First-principles data

crystal & space group & method & heat of formation [eV per atom] \\
\hline
CsBa3Nb4O13 & P4/mmm & r2SCAN & -3.1 \\
Sr7Cu16MnO24 & P1 & r²SCAN+U & -1.5 \\